With r²SCAN, we obtain for Pb substituting for In (next to 1 As and 3 P) in In2Ga4PAs5 (P3m1) (25% Pb) a cell length a of 4.077 Å, a length of lattice vector c of 20.56 Å, a mean dopant-site bond length (CN = 4) of 2.766 Å and a lattice volume change on a per-atom basis of 1.976 %.

With HSE06, we obtain for the (11-20) surface of NiAs-type NbS (d_slab = 6.5 Å) (remark: doubtful: it includes the strain energy of another functional's geometry) a surface energy σ of 0.98 J/m^2.

Calculations on the niobium telluride Nb3Te4 (P63/m) with r²SCAN+rVV10+SOC yield a N(E) within ~0.4 eV of EF of 0.412 states/eV per atom.

Calculations on a neutral gallium-site vacancy (V(Ga)) in calcium rhodium gallium germanide Ca3RhGa3Ge2 (P-62m) (27-atom supercell) with HSE06 yield a N(E) within ~0.4 eV of EF of 0.355 states/eV per atom.

With mBEEF, we obtain for a neutral nitrogen self-interstitial (N(i)) in niobium nitride NbN (P-62m) (36-atom supercell) a N(E) within ~0.4 eV of EF of 0.104 states/eV per atom.

Calculations on a neutral nitrogen interstitial defect (N(i)) in LaPd6Cu6 intermetallic (C2/m) (26-atom supercell, referenced to the pure elements) with optB88-vdW (remark: doubtful: it includes the strain energy of another functional's geometry) yield a defect formation enthalpy ΔHf of 1.39 eV.

With GGA-PBEsol, we obtain for HfZr5Al6 intermetallic (C2/m) (middle dopant pair) a N(E) within ~0.4 eV of EF of 0.793 states/eV per atom and a pair binding energy (negative = bound) of -0.004 eV.

Calculations on a neutral barium-site vacancy (V(Ba)) in barium cobalt silicide BaCoSi (P4/nmm) (24-atom supercell, referenced to the pure elements) with MACE-MPA-0 (machine-learned potential) yield a defect formation enthalpy ΔHf of 1.71 eV.

Calculations on Mn substituting for Al in Ga2AlN3 (Cc) (1 in 6) with WC (remark: doubtful: it includes the strain energy of another functional's geometry) yield a substitution energy E_sub of 3.56 eV.

Calculations on a neutral Ge-on-Te antisite in a sheet of GeRhTe3 (30-atom cell, from the pure elements) with HSE06 (remark: doubtful: it includes the strain energy of another functional's geometry) yield a defect formation enthalpy ΔHf of 0.99 eV.

Calculations on Mg4SiGeSe8 (F-43m) with GGA-PBEsol yield an atomic volume of 22.4 A^3/atom.

With optB88-vdW, we obtain for a neutral Ru vacancy in Sr3Ru4Sn4 (I-42m) (33-atom cell) a N(E) within ~0.4 eV of EF of 0.670 states/eV per atom.